crystal	symmetry	functional	mean atomic volume [A^3/atom]
Al$_3$InN$_4$	Cm, No. 8	GGA-PBEsol	11.6